Calculated properties

[AM05] Ag₂AsOF₅ (space group Imm2): formation energy = -1.32 eV/atom
[LDA] Hf₃PtS₈ (space group P-3m1) (remark: doubtful: it includes the strain energy of another functional's geometry): formation energy = -1.40 eV/atom
[PBEsol] Rb₄RuO₄ (space group C2/m): formation energy = -1.26 eV/atom
[HSE06] CsK₂OCl (space group P4/mbm) (remark: doubtful: it includes the strain energy of another functional's geometry): formation energy = -1.38 eV/atom
[LAK] ScRuSn₅ (space group P4/mmm) (remark: doubtful: it includes the strain energy of another functional's geometry): formation energy = 0.03 eV/atom
[PET-OMAD-S (machine-learned potential)] Hf₃Ga₃Al₂ (space group Pmmm): formation energy = -0.44 eV/atom
[LDA] TiCoCuNi (space group F-43m): formation energy = -0.13 eV/atom
[LDA] SrCaAu₂Ga₂ (space group P-3m1) (remark: doubtful: it includes the strain energy of another functional's geometry): formation energy = -0.72 eV/atom
[MACE-MPA-0 (machine-learned potential)] Pb₇Se₆Te (space group R3m): formation energy = -0.39 eV/atom
[PET-OMat-S (machine-learned potential)] Sc6CrIr5 (space group Immm): formation energy = -0.83 eV/atom
[optB88-vdW] C6H8N3O5Re (space group P-1) (remark: doubtful: it includes the strain energy of another functional's geometry): formation energy = -0.61 eV/atom
[HSE06] RuNi₃Cu₄ (space group P-4m2) (remark: doubtful: it includes the strain energy of another functional's geometry): formation energy = 0.14 eV/atom
[r²SCAN+D3(BJ)] PtPdSe₃S (space group P1): formation energy = -0.36 eV/atom
[MACE-MPA-0 (machine-learned potential)] V₂PSe₂ (space group R-3m) (remark: doubtful: it includes the strain energy of another functional's geometry): formation energy = -0.65 eV/atom
[r2SCAN] TiNi₆Si (space group P4/mmm): formation energy = -0.45 eV/atom
[r2SCAN] Cu₂ZnSnSTe₃ (space group Cm): formation energy = -0.33 eV/atom
[r2SCAN] Pd₆SiC₂ (space group P-6): formation energy = 0.23 eV/atom
[r2SCAN] Ru2FeNiAl4 (space group P4mm): formation energy = -0.58 eV/atom
[BEEF-vdW] Ni3Co4Ga (space group P4/mmm) (remark: doubtful: it includes the strain energy of another functional's geometry): formation energy = -0.03 eV/atom
[r²SCAN+rVV10] SnSTe (space group Pm), Pm order with 43% unlike pairs: formation energy = -0.30 eV/atom
[r2SCAN] HfMnIr₂Co₂Ga₂ (space group P-4m2): formation energy = -0.57 eV/atom
[r2SCAN] Ag₂CdCl₄ (space group C2/m): formation energy = -0.91 eV/atom
[r2SCAN] Hf4Pt3Pd (space group Pm): formation energy = -1.09 eV/atom
[PBEsol] NaBi₂TaO₆ (space group R3), R3 order with 46% unlike pairs: formation energy = -1.93 eV/atom
[PET-MAD-S 1.6 (machine-learned potential)] Cd4Zn2Se5Te (space group P3m1): formation energy = -0.72 eV/atom
[PBEsol] CaY₂Au₂AgIn₃ (space group Cm): formation energy = -0.69 eV/atom
[r²SCAN+D3(BJ)] CsKLaBiTe₄ (space group P2/m) (remark: doubtful: it includes the strain energy of another functional's geometry): formation energy = -1.22 eV/atom
[TM] Sc3In3Sb2Te4 (space group P-1) (remark: doubtful: it includes the strain energy of another functional's geometry): formation energy = -0.65 eV/atom
[SevenNet-l3i5 (machine-learned potential)] Ti₃GaC (space group Pm-3m): formation energy = -0.69 eV/atom
[PBE+U] SrAgFeF₆ (space group P-31c): formation energy = -2.87 eV/atom
[HSE06] MgZn₃SeSTe₂ (space group Cm): formation energy = -0.87 eV/atom
[LDA] MoW₂Se₄Te₂ (space group P3m1) (remark: doubtful: it includes the strain energy of another functional's geometry): formation energy = -0.45 eV/atom